First-principles data

MnSn2 (I4/mcm); r2SCAN with spin–orbit coupling; MAE per unit volume: -1.06 MJ/m³; magnetic anisotropy ΔE: -0.42 meV per magnetic atom
Ti<sub>3</sub>Ni<sub>2</sub>Ir<sub>2</sub> (C2/m, no. 12); r²SCAN; electric field gradient V<sub>zz</sub> at Ir: 14.1 ×10²¹ V/m²; asymmetry parameter of the electric field gradient at Ir: 0.89
SrIrF<sub>6</sub> (C2/m, no. 12); r²SCAN; Ir NQCC (absolute value): 786 MHz; frequency of the uppermost Ir NQR line: 393 MHz
Ba<sub>8</sub>IrPt<sub>2</sub>Ag (P2/m, no. 10), Ir-193 Mossbauer data; r²SCAN; Ir quadrupole splitting: -0.33 mm/s; electric field gradient V<sub>zz</sub> at Ir: -2.00 ×10²¹ V/m²; asymmetry parameter of the electric field gradient at Ir: 0.67
CrNiPd<sub>14</sub> (Amm2, no. 38); r2SCAN with spin–orbit coupling; μ<sub>orb</sub> of Cr (spins ∥ c): 0.037 Bohr magnetons; μ<sub>orb</sub> of Ni (spins ∥ c): 0.075 Bohr magnetons; m<sub>orb</sub>(Cr) for M ∥ b: 0.047 Bohr magnetons; m<sub>orb</sub>(Ni) for M ∥ b: 0.079 Bohr magnetons
Cu<sub>6</sub>AuSn (P-6m2, no. 187), Au-197 Mossbauer data; r²SCAN; Au quadrupole splitting: -0.01 mm/s; electric field gradient V<sub>zz</sub> at Au: -0.12 ×10²¹ V/m²; asymmetry parameter of the electric field gradient at Au: 0.37
FeAl<sub>2</sub>Si<sub>2</sub> (C2/m, no. 12); r²SCAN (remark: metallic, and in good metals electrons carry most of the heat); ratio of bulk to shear moduli (K/G): 1.64; longitudinal wave velocity: 7.95 km/s; transverse sound velocity: 4.60 km/s; mean acoustic wave velocity: 5.11 km/s; Debye temperature θ<sub>D</sub>: 632 K; κ<sub>ph</sub>,min: 1.6 W m-1 K-1
Ca<sub>2</sub>TiSnSi<sub>2</sub>O<sub>10</sub> (P-1, no. 2), Si vacancy, in the growth environment that most promotes this defect; r2SCAN with HSE06 band edges (remark: further charges may be stable); ΔE<sub>f</sub>(q = +4) with the Fermi energy at the VBM: 0.32 eV